Computed values

Calculations on ordered Mg0.5Cd0.25Hg0.25Se [Pm] (+0.5% biaxial strain in the (100) plane) with DFT (PBEsol) yield a lowest zone-center optical phonon frequency (negative if imaginary) of 21.26 cm⁻¹. Calculations on Sc2In2C [R-3m] with DFT (PBEsol) yield a lowest zone-center optical phonon frequency (negative if imaginary) of 40.61 cm⁻¹. With r2SCAN meta-GGA, we obtain for ordered Ga0.5Al0.5BN2 [Amm2] (-0.8% biaxial strain in the (001) plane) a lowest zone-center optical phonon frequency (negative if imaginary) of 197.9 cm⁻¹, an average lattice thermal conductivity at 300 K of 72.48 W m-1 K-1 and an isotropic average of the lattice thermal conductivity tensor at 300 K in the absence of isotopic disorder of 77.10 W m-1 K-1. Calculations on Mg5Pd [P-62m] with r2SCAN meta-GGA yield a lowest zone-center optical phonon frequency (negative if imaginary) of 90.87 cm⁻¹.